Computed values

formula; system; functional; remark; result
(2×1) oxygen-covered Mo(110) surface (½ ML in threefold sites); "tetrakis(dimethylamido)hafnium adsorbed on a full inhibitor layer of (dimethylamino)trimethylsilane (bound by SiMe3(NMe2) → SiC3H9* + C2H6N*; 1.1 per nm²), less one molecule per cell,, surface cell area 1.82 nm²"; transition-state theory on optB88-vdW//r2SCAN+rVV10; "not checked against measurements; with estimated vibrations"; "Arrhenius activation energy of molecular desorption at 250 °C 2.82 eV; log10 of the rate constant for non-dissociative desorption in s⁻¹ at 150 °C -9.2; log10 of the rate constant for non-dissociative desorption in s⁻¹ at 250 °C -2.7; log10 of the rate constant for non-dissociative desorption in s⁻¹ at 350 °C 1.6"
amorphous HfO2 with 6.7 OH per nm²; "HfCl4 adsorbed on a full inhibitor layer of trichloro(propyl)silane (bound by Si(nPr)Cl3 + H* → SiC3H7Cl2* + HCl; 2.5 per nm²), less one molecule per cell,, 1.19 nm² cell"; transition-state theory on ωB97M-V//r2SCAN+rVV10; "not checked against measurements; one patch of a glass that a learned potential made; with estimated vibrations"; "Arrhenius activation energy of molecular desorption at 250 °C 2.16 eV; log10 of the rate constant for non-dissociative desorption in s⁻¹ at 150 °C -7.3; log10 of the rate constant for non-dissociative desorption in s⁻¹ at 250 °C -2.4; log10 of the rate constant for non-dissociative desorption in s⁻¹ at 350 °C 0.9"
clean Rh(111); "tricarbonyl(trimethylenemethane)ruthenium adsorbed on a full inhibitor layer of (dimethylamino)trimethylsilane (bound by SiMe3(NMe2) → SiC5H14N* + ½ H2; 2.0 per nm²), surface cell area 0.99 nm²"; transition-state theory on optB88-vdW//r2SCAN+rVV10; "not checked against measurements; its electronic state is in doubt; r2SCAN+rVV10's magnetism here may be an artefact; with estimated vibrations"; "Arrhenius activation energy of molecular desorption at 250 °C 0.81 eV; log10 of the rate constant for non-dissociative desorption in s⁻¹ at 150 °C 7.9; log10 of the rate constant for non-dissociative desorption in s⁻¹ at 250 °C 9.8; log10 of the rate constant for non-dissociative desorption in s⁻¹ at 350 °C 11.0"
amorphous Al2O3 film surface with an areal OH density of 7.2/nm²; "bis(acetylacetonato)dioxomolybdenum adsorbed on a full inhibitor layer of (dimethylamino)trimethylsilane (bound by SiMe3(NMe2) + H* → SiC3H9* + C2H7N; 2.7 per nm²), surface cell area 1.11 nm²"; transition-state theory on r2SCAN+rVV10; "not checked against measurements; one patch of a glass that a learned potential made; the slab has a lower form; with estimated vibrations"; "Arrhenius activation energy of molecular desorption at 250 °C 0.78 eV; log10 of the frequency factor for molecular desorption in s⁻¹ at 250 °C 18.6; log10 of the rate constant for non-dissociative desorption in s⁻¹ at 150 °C 9.2; log10 of the rate constant for non-dissociative desorption in s⁻¹ at 250 °C 11.0; log10 of the rate constant for non-dissociative desorption in s⁻¹ at 350 °C 12.2"
AlN(0001), with NH2 on three in four of the top Al atoms and NH3 on the rest, carrying the product of Mo(MeCp)(CO)2(NO) → Mo(MeCp)(CO)(NO)* + CO; H2 adsorbed, 1.00 nm² cell; transition-state theory on rev-vdW-DF2//r2SCAN+rVV10; "not checked against measurements; the polar slab has an unscreened field"; "Arrhenius activation energy of molecular desorption at 250 °C 0.01 eV; log10 of the rate constant for non-dissociative desorption in s⁻¹ at 150 °C 12.3; log10 of the rate constant for non-dissociative desorption in s⁻¹ at 250 °C 12.4; log10 of the rate constant for non-dissociative desorption in s⁻¹ at 350 °C 12.4; log10 of the rate constant for non-dissociative desorption in s⁻¹ at 450 °C 12.3"
(2×1) oxygen-covered W(110) surface (½ ML in threefold sites); tricarbonyl(trimethylenemethane)ruthenium adsorbed, surface cell area 1.13 nm²; transition-state theory on rev-vdW-DF2//r2SCAN+rVV10; "not checked against measurements; a bond of the adsorbed molecule is much longer than in the gas; a lower, reacted state exists"; "Arrhenius activation energy of molecular desorption at 250 °C 0.73 eV; log10 of the rate constant for non-dissociative desorption in s⁻¹ at 150 °C 10.8; log10 of the rate constant for non-dissociative desorption in s⁻¹ at 250 °C 12.5"
Si(100)-2×1 fully covered by H–Si–Si–OH dimers with the same orientation along the row; "MoCl5 adsorbed on a full inhibitor layer of (dimethylamino)trimethylsilane (bound by SiMe3(NMe2) + H* → SiC3H9* + C2H7N; 3.4 per nm²), less one molecule per cell,, surface cell area 1.18 nm²"; transition-state theory on HSE06-D3(BJ)//r2SCAN+rVV10; "not checked against measurements; an electron may have moved between the precursor and the surface; its electronic state is in doubt; with estimated vibrations"; "Arrhenius activation energy of molecular desorption at 400 °C 1.00 eV; log10 of the rate constant for non-dissociative desorption in s⁻¹ at 250 °C 6.7; log10 of the rate constant for non-dissociative desorption in s⁻¹ at 400 °C 8.9; log10 of the rate constant for non-dissociative desorption in s⁻¹ at 550 °C 10.2"
bare (100) face of TiN; "Mo(CO)6 adsorbed on a full inhibitor layer of 1,3-dimethylimidazol-2-ylidene (bound by IMe → C5H7N2* + ½ H2; 3.4 per nm²), surface cell area 1.78 nm²"; transition-state theory on r2SCAN+rVV10; "not checked against measurements; its electronic state is in doubt; the adsorbed precursor is ionized, so this holds only at about one per cell; with estimated vibrations"; "Arrhenius activation energy of molecular desorption at 250 °C 0.73 eV; log10 of the frequency factor for molecular desorption in s⁻¹ at 250 °C 16.4; log10 of the rate constant for non-dissociative desorption in s⁻¹ at 150 °C 7.7; log10 of the rate constant for non-dissociative desorption in s⁻¹ at 250 °C 9.4; log10 of the rate constant for non-dissociative desorption in s⁻¹ at 350 °C 10.5"
clean Ru(0001); "bis(ethylcyclopentadienyl)ruthenium adsorbed on a full inhibitor layer of phenol (bound by phenol → C6H5O* + ½ H2; 2.5 per nm²), surface cell area 1.57 nm²"; transition-state theory on optB88-vdW//r2SCAN+rVV10; "not checked against measurements; with estimated vibrations"; "Arrhenius activation energy of molecular desorption at 250 °C 1.00 eV; log10 of the rate constant for non-dissociative desorption in s⁻¹ at 150 °C 6.3; log10 of the rate constant for non-dissociative desorption in s⁻¹ at 250 °C 8.6; log10 of the rate constant for non-dissociative desorption in s⁻¹ at 350 °C 10.2"
NH2/NH-terminated amorphous Si3N4 (4.3 NH2/nm², 4.3 NH/nm²); bis(hexafluoroacetylacetonato)copper adsorbed, surface cell area 2.33 nm²; transition-state theory on optB88-vdW//r2SCAN+rVV10; "not checked against measurements; a lower, reacted state exists; one patch of a glass that a learned potential made; the slab has a lower form"; "Arrhenius activation energy of molecular desorption at 250 °C 1.76 eV; log10 of the rate constant for non-dissociative desorption in s⁻¹ at 150 °C -2.0; log10 of the rate constant for non-dissociative desorption in s⁻¹ at 250 °C 2.0; log10 of the rate constant for non-dissociative desorption in s⁻¹ at 350 °C 4.7; log10 of the rate constant for non-dissociative desorption in s⁻¹ at 450 °C 6.6"
amorphous SiO2 film surface with an areal OH density of 4.1/nm²; "H2O adsorbed on a full inhibitor layer of (dimethylamino)dimethyl(octyl)silane (bound by SiMe2(nOct)(NMe2) + H* → SiC10H23* + C2H7N; 2.8 per nm²), surface cell area 1.45 nm²"; transition-state theory on r2SCAN+rVV10; "this method missed its lab check on layers' densities and losses; one patch of a glass that a learned potential made; the reference surface relaxed to a lower form; the slab has a lower form"; "Arrhenius activation energy of molecular desorption at 250 °C 0.29 eV; log10 of the frequency factor for molecular desorption in s⁻¹ at 250 °C 14.9; log10 of the rate constant for non-dissociative desorption in s⁻¹ at 150 °C 11.4; log10 of the rate constant for non-dissociative desorption in s⁻¹ at 250 °C 12.1; log10 of the rate constant for non-dissociative desorption in s⁻¹ at 350 °C 12.5; log10 of the rate constant for non-dissociative desorption in s⁻¹ at 450 °C 12.8"
bare Pt(111); "MoO2Cl2 adsorbed on a full inhibitor layer of pyridine (bound by pyridine → C5H4N* + ½ H2; 4.2 per nm²), 1.67 nm² cell"; transition-state theory on rev-vdW-DF2//r2SCAN+rVV10; "not checked against measurements; the adsorbed precursor is ionized, so this holds only at about one per cell; with estimated vibrations"; "Arrhenius activation energy of molecular desorption at 400 °C 0.69 eV; log10 of the rate constant for non-dissociative desorption in s⁻¹ at 250 °C 9.8; log10 of the rate constant for non-dissociative desorption in s⁻¹ at 400 °C 11.3; log10 of the rate constant for non-dissociative desorption in s⁻¹ at 550 °C 12.2"
amorphous MoO3 surface bearing 4.1 OH groups per square nanometer, a model of the native oxide on Mo metal; "MoCl5 adsorbed on a full inhibitor layer of butylphosphonic acid (bound by BuPO3H2 + OH* → PC4H10O3* + H2O; 3.4 per nm²), less one molecule per cell,, surface cell area 1.46 nm²"; transition-state theory on optB88-vdW//r2SCAN+rVV10; "not checked against measurements; one patch of a glass that a learned potential made; the reference layer relaxed to a lower form; with estimated vibrations"; "Arrhenius activation energy of molecular desorption at 400 °C 1.06 eV; log10 of the rate constant for non-dissociative desorption in s⁻¹ at 250 °C 7.1; log10 of the rate constant for non-dissociative desorption in s⁻¹ at 400 °C 9.4; log10 of the rate constant for non-dissociative desorption in s⁻¹ at 550 °C 10.8"
bare cubic TaN(100), distorted; "MoO2Cl2 adsorbed on a full inhibitor layer of acetic acid (bound by AcOH → C2H3O2* + ½ H2; 5.2 per nm²), 1.54 nm² cell"; transition-state theory on optB88-vdW//r2SCAN+rVV10; "not checked against measurements; the adsorbed precursor is ionized, so this holds only at about one per cell; the ideal slab's distortion is peculiar to this cell; with estimated vibrations"; "Arrhenius activation energy of molecular desorption at 400 °C 0.89 eV; log10 of the rate constant for non-dissociative desorption in s⁻¹ at 250 °C 7.8; log10 of the rate constant for non-dissociative desorption in s⁻¹ at 400 °C 9.8; log10 of the rate constant for non-dissociative desorption in s⁻¹ at 550 °C 11.0"
clean Cu(111); "tricarbonyl(1,3-cyclohexadiene)ruthenium adsorbed on a full inhibitor layer of acetylacetone (enol) (bound by Hacac → C5H7O2* + ½ H2; 2.7 per nm²), less one molecule per cell,, surface cell area 1.48 nm²"; transition-state theory on r2SCAN+rVV10; "not checked against measurements; the inhibitors move aside, over an unknown barrier; with estimated vibrations"; "Arrhenius activation energy of molecular desorption at 250 °C 1.30 eV; log10 of the frequency factor for molecular desorption in s⁻¹ at 250 °C 17.1; log10 of the rate constant for non-dissociative desorption in s⁻¹ at 150 °C 1.6; log10 of the rate constant for non-dissociative desorption in s⁻¹ at 250 °C 4.5; log10 of the rate constant for non-dissociative desorption in s⁻¹ at 350 °C 6.5"
Si-OH/Ge-H-terminated Si0.5Ge0.5(100), every dimer having OH on its Si and H on its Ge, on alternate sides of the row; bis(ethylcyclopentadienyl)ruthenium adsorbed, surface cell area 1.22 nm²; transition-state theory on optB88-vdW//r2SCAN+rVV10; "not checked against measurements; one random arrangement of the alloy"; "Arrhenius activation energy of molecular desorption at 250 °C 1.03 eV; log10 of the rate constant for non-dissociative desorption in s⁻¹ at 150 °C 5.2; log10 of the rate constant for non-dissociative desorption in s⁻¹ at 250 °C 7.6; log10 of the rate constant for non-dissociative desorption in s⁻¹ at 350 °C 9.1; log10 of the rate constant for non-dissociative desorption in s⁻¹ at 450 °C 10.2"
bare Co(0001); "H2O adsorbed on a full inhibitor layer of (dimethylamino)trimethylsilane (bound by SiMe3(NMe2) → SiC5H14N* + ½ H2; 2.0 per nm²), 1.47 nm² cell"; transition-state theory on r2SCAN+rVV10; this method missed its lab check on layers' densities and losses; "Arrhenius activation energy of molecular desorption at 250 °C 0.38 eV; log10 of the frequency factor for molecular desorption in s⁻¹ at 250 °C 14.7; log10 of the rate constant for non-dissociative desorption in s⁻¹ at 150 °C 10.1; log10 of the rate constant for non-dissociative desorption in s⁻¹ at 250 °C 11.0; log10 of the rate constant for non-dissociative desorption in s⁻¹ at 350 °C 11.6; log10 of the rate constant for non-dissociative desorption in s⁻¹ at 450 °C 12.0"
bare β-Mo2N(001); (dimethylamino)trimethylsilane adsorbed, surface cell area 1.44 nm²; transition-state theory on rev-vdW-DF2//r2SCAN+rVV10; "not checked against measurements; its electronic state is in doubt; r2SCAN+rVV10's magnetism here may be an artefact; the slab has a lower form"; "Arrhenius activation energy of molecular desorption at 250 °C 1.28 eV; log10 of the rate constant for non-dissociative desorption in s⁻¹ at 150 °C 4.4; log10 of the rate constant for non-dissociative desorption in s⁻¹ at 250 °C 7.4; log10 of the rate constant for non-dissociative desorption in s⁻¹ at 350 °C 9.3; log10 of the rate constant for non-dissociative desorption in s⁻¹ at 450 °C 10.7"
hydroxylated wurtzite ZnO(0001), with 5.6 bridging OH per nm²; "tricarbonyl(trimethylenemethane)ruthenium adsorbed on a full inhibitor layer of (dimethylamino)trimethylsilane (bound by SiMe3(NMe2) + H* → SiC3H9* + C2H7N; 2.8 per nm²), less one molecule per cell,, 1.44 nm² cell"; transition-state theory on rev-vdW-DF2//r2SCAN+rVV10; "not checked against measurements; the polar slab has an unscreened field; with estimated vibrations"; "Arrhenius activation energy of molecular desorption at 250 °C 0.55 eV; log10 of the rate constant for non-dissociative desorption in s⁻¹ at 150 °C 11.0; log10 of the rate constant for non-dissociative desorption in s⁻¹ at 250 °C 12.2; log10 of the rate constant for non-dissociative desorption in s⁻¹ at 350 °C 13.1"
amorphous Ta2O5 film surface with an areal OH density of 4.7/nm²; "H2O adsorbed on a full inhibitor layer of ethanol (bound by EtOH + OH* → C2H5O* + H2O; 4.7 per nm²), surface cell area 1.27 nm²"; transition-state theory on rev-vdW-DF2//r2SCAN+rVV10; "r2SCAN+rVV10 missed its lab check on layers' densities and losses; one patch of a glass that a learned potential made; the slab has a lower form"; "Arrhenius activation energy of molecular desorption at 250 °C 0.49 eV; log10 of the rate constant for non-dissociative desorption in s⁻¹ at 150 °C 10.6; log10 of the rate constant for non-dissociative desorption in s⁻¹ at 250 °C 11.7; log10 of the rate constant for non-dissociative desorption in s⁻¹ at 350 °C 12.4; log10 of the rate constant for non-dissociative desorption in s⁻¹ at 450 °C 12.9"
wurtzite CoO(0001) with 5.7 bridging OH per nm² (a model of cobalt's native oxide), carrying the product of RuCp2 → C10H9Ru* + H* (by C-H scission, and then H2O leaves to the gas, taking the surface's OH with it); H2 adsorbed, 1.40 nm² cell; transition-state theory on r2SCAN+rVV10; "not checked against measurements; the precursor's own reaction is doubtful"; "Arrhenius activation energy of molecular desorption at 250 °C 0.03 eV; log10 of the frequency factor for molecular desorption in s⁻¹ at 250 °C 13.1; log10 of the rate constant for non-dissociative desorption in s⁻¹ at 150 °C 12.8; log10 of the rate constant for non-dissociative desorption in s⁻¹ at 250 °C 12.8; log10 of the rate constant for non-dissociative desorption in s⁻¹ at 350 °C 12.9; log10 of the rate constant for non-dissociative desorption in s⁻¹ at 450 °C 12.9"